r²SCAN gives the Ge 3d core level of Ca5Ge3O11 [P-1] (reference: germanium, in space group 227) a binding energy with respect to the top of the valence band of 28.37 eV, a core-level shift of -0.99 eV, an initial-state contribution to the core-level shift of -2.29 eV and a relaxation contribution to the binding energy shift of 1.30 eV.
HSE06 gives the Se 3d5/2 core level of ordered RuSe0.5S1.5 [P21] a binding energy with respect to the top of the valence band of 53.30 eV.
HSE06 predicts that the Sr 3d5/2 core level of Gd2SrO4 [Pnma] has a binding energy with respect to the top of the valence band of 129.70 eV.
r²SCAN gives the Al 2p core level of ordered Ga1.5Al0.5O3 [P-1] (reference: aluminium, in space group 225) a binding energy with respect to the top of the valence band of 72.19 eV, a core-level shift of -0.51 eV, an initial-state contribution to the core-level shift of -2.83 eV and a relaxation contribution to the binding energy shift of 2.31 eV.
r²SCAN gives the P 2p core level of Sr2P2S6 [P21/c] (reference: CoP, in space group 62) a binding energy with respect to the top of the valence band of 130.32 eV, a core-level shift of 0.82 eV, an initial-state contribution to the core-level shift of -0.38 eV and a relaxation contribution to the binding energy shift of 1.20 eV.
HSE06 gives the Al 2p3/2 core level of ordered Ga0.25Al1.75O3 [R-3] a binding energy with respect to the top of the valence band of 70.87 eV.
r²SCAN gives the Cu 2p core level of chalcopyrite copper gallium ditelluride [I-42d] (reference: copper, in space group 225) a binding energy with respect to the top of the valence band of 932.79 eV, a core-level shift of 0.09 eV, an initial-state contribution to the core-level shift of -0.78 eV and a relaxation contribution to the binding energy shift of 0.87 eV.
HSE06 predicts that the Pb 4f7/2 core level of PbS [Cmcm] has a binding energy with respect to the top of the valence band of 135.52 eV.
HSE06 predicts that the F 1s core level of Sr3P2F [C2/c] has a binding energy with respect to the top of the valence band of 683.68 eV.
HSE06 gives the B 1s core level of Al3BN4 [Cm] a binding energy with respect to the top of the valence band of 188.81 eV.
r²SCAN predicts that the O 1s core level of WSrBa2O6 [R-3] (reference: IrO2, in space group 136) has a binding energy with respect to the top of the valence band of 527.55 eV, a core-level shift of -2.45 eV, an initial-state contribution to the core-level shift of -3.81 eV and a relaxation contribution to the binding energy shift of 1.36 eV.
r²SCAN gives the Ba 3d core level of paraelectric barium aluminum oxide (reference: barium, in space group 229) a binding energy with respect to the top of the valence band of 778.58 eV, a core-level shift of -1.92 eV, an initial-state contribution to the core-level shift of -4.23 eV and a relaxation contribution to the binding energy shift of 2.32 eV.
r²SCAN predicts that the Sb 3d core level of ordered In0.75Ga0.25Sb [P-43m] (reference: antimony, in space group 166) has a binding energy with respect to the top of the valence band of 527.54 eV, a core-level shift of -0.66 eV, an initial-state contribution to the core-level shift of -0.95 eV and a relaxation contribution to the binding energy shift of 0.29 eV.
r²SCAN gives the Ga 2p core level of ordered Sc0.25Ga0.75N [Cm] (reference: gallium, in space group 64) a binding energy with respect to the top of the valence band of 1115.31 eV, a core-level shift of -1.09 eV, an initial-state contribution to the core-level shift of -2.49 eV and a relaxation contribution to the binding energy shift of 1.40 eV.
r²SCAN gives the In 3d core level of CuPt-type In0.5Ga0.5P (reference: indium, in space group 139) a binding energy with respect to the top of the valence band of 443.83 eV, a core-level shift of -0.07 eV, an initial-state contribution to the core-level shift of -0.68 eV and a relaxation contribution to the binding energy shift of 0.61 eV.
r2SCAN+U predicts that the F 1s core level of MgCrVP2O8F2 [P-1] has a binding energy with respect to the top of the valence band of 685.02 eV.